Au at the Zn position (AuZn) in CsCl-type YbZn (site fraction 1/16) was studied in HSE (remark: doubtful), where its density of states within about 0.4 eV of the Fermi energy equals 0.545 states/eV per atom.
Within HSE06+D3(BJ), the neutral Ta vacancy (VTa) in trigonal ordered Hf$_{0.5}$Zr$_{0.5}$TaTe$_4$ in No. 164 (supercell size: 36 atoms) is found to have a density of states within about 0.4 eV of the Fermi energy of 0.356 states/eV per atom.
Within TASK, the neutral Sb vacancy (VSb) (5-fold site) in tetragonal hafnium diantimonide (HfSb$_2$) in No. 129 (supercell size: 24 atoms) is found to have a density of states within about 0.4 eV of the Fermi energy of 0.303 states/eV per atom.
NiAl2B2 in P4/mbm was studied in r²SCAN, where its a-axis lattice constant equals 5.420 angstrom, its lattice constant c equals 3.281 angstrom, its theoretical density equals 4.628 g/cm^3, its average nearest-neighbor distance equals 2.041 angstrom and its mean separation ⟨d⟩ between nickel and its 4 closest neighbors equals 2.182 angstrom.
Within HSE, the triclinic ordered Sr$_{0.7}$Ca$_{0.3}$ (100) surface in No. 2 (11.1 Å thin film) is found to have a WF of 2.52 eV.
Within HSE, the tetragonal CoPt$_2$ (001) surface in No. 141 (22.9 Å thin film) is found to have a theoretical bandgap of 0.00 eV.
Within PBEsol+DMFT, Sb at the Ti position (SbTi) in orthorhombic AgCrTiS$_4$ in No. 24 (site fraction 1/4) is found to have a long-time d-shell moment in the paramagnet (maximum over sites) of 3.079 μ_B and a maximum instantaneous local moment of a d shell of 3.304 μ_B.
Within HSE, tetragonal ordered In$_{0.8}$Al$_{0.2}$P$_{0.2}$Sb$_{0.8}$ in No. 119 is found to have a theoretical bandgap of 0.63 eV.